Sn4Si3GeO16 (Imm2, No. 44), neutral vacancy on the tin sublattice (V_Sn) (site 3 of 4), relative to the pure elements, supercell of 24 atoms / GGA-PBE / formation energy E_f: 10.2 eV
gallium aluminum nitride (Ga5AlN6) (P3m1, No. 156), neutral vacancy on the aluminum sublattice (V_Al), relative to the pure elements, supercell of 48 atoms / MACE-MPA-0 (machine-learned potential) / formation energy E_f: 8.3 eV
In2SeS (P-6m2, No. 187), neutral sulfur antisite on the indium site (S_In) (next to 1 In and 3 S), in-plane strain: +0.8% biaxial, plane: (0001), cell size: 32 atoms, μ_i = μ_i(pure element) / MACE-MPA-0+D3(BJ) (machine-learned potential) / formation energy E_f: 2.4 eV
Sn2GeSe6 (C2/m, No. 12), neutral vacancy on the tin sublattice (V_Sn), relative to the pure elements, supercell of 27 atoms / revPBE+D3(BJ) (remark: doubtful: it includes the strain energy of another functional's geometry) / formation energy E_f: 2.7 eV
magnesium cadmium telluride (MgCd3Te4) (P3m1, No. 156), neutral cadmium antisite on the magnesium site (Cd_Mg), relative to the pure elements, supercell of 32 atoms / PET-OMat-S (machine-learned potential) / formation energy E_f: 0.8 eV
cubic BaZrO3, neutral lithium interstitial (Li_i), relative to the pure elements, supercell of 40 atoms / SCAN (remark: doubtful: it includes the strain energy of another functional's geometry) / formation energy E_f: 1.7 eV
GeSi2 (Cm, No. 8), neutral vacancy on the germanium sublattice (V_Ge) (site 4 of 4), supercell size: 36 atoms, chemical potential limit: Ge-rich / vdW-DF-C09 (remark: doubtful: it includes the strain energy of another functional's geometry) / formation energy E_f: 3.1 eV
sodium lithium tantalum oxide (NaLiTa2O6) (R3, No. 146), neutral helium interstitial (He_i), relative to the pure elements, supercell of 40 atoms / GGA-PBEsol / formation energy E_f: 1.0 eV
β-MoB2 (R-3m, No. 166), neutral vacancy on the molybdenum sublattice (V_Mo), supercell size: 24 atoms, chemical potential limit: Mo-rich / r²SCAN / formation energy E_f: 3.4 eV
Ge5Si7 (Cm, No. 8), neutral vacancy on the silicon sublattice (V_Si) (site 6 of 7), supercell size: 36 atoms, chemical potential limit: Si-rich / GGA-PBEsol / formation energy E_f: 2.7 eV
Hg3SeTe2 (P3m1, No. 156), neutral vacancy on the tellurium sublattice (V_Te) (site 1 of 2), relative to the pure elements, supercell of 24 atoms / PBE+D3(BJ) / formation energy E_f: 2.3 eV
C15 CaAl2 (Fd-3m, No. 227), neutral carbon interstitial (C_i), supercell size: 24 atoms, chemical potential limit: Al-rich / PET-MAD-S 1.6 (machine-learned potential) / formation energy E_f: 1.5 eV
SiC7 (P-42m, No. 111), neutral hydrogen interstitial (H_i), +0.8% biaxial (001) strain, 32-atom supercell, C-rich conditions / PW91 (remark: doubtful: it includes the strain energy of another functional's geometry) / formation energy E_f: 2.7 eV
HfZr3CN3 (Pmmm), neutral Hf vacancy, 32-atom cell, from the pure elements / r²SCAN+SOC (remark: doubtful: it includes the strain energy of another functional's geometry) / formation energy E_f: 3.0 eV
yttrium scandium indium nitride (YSc3InN5) (Imm2, No. 44), neutral vacancy on the scandium sublattice (V_Sc) (site 3 of 3), relative to the pure elements, supercell of 30 atoms / LDA (remark: doubtful: it includes the strain energy of another functional's geometry) / formation energy E_f: 9.2 eV
GeSi8C3 (P3m1, No. 156), neutral vacancy on the carbon sublattice (V_C) (site 1 of 3), relative to the pure elements, supercell of 36 atoms / GGA-PBE (remark: doubtful: it includes the strain energy of another functional's geometry) / formation energy E_f: -1.7 eV